Compound, Symmetry, System, Method, Density of states within about 0.2 eV of the Fermi level [states/eV per atom]
Ru2 V5, C2/m, "(100) facet, film thickness 13.9 Å", HISS, 0.506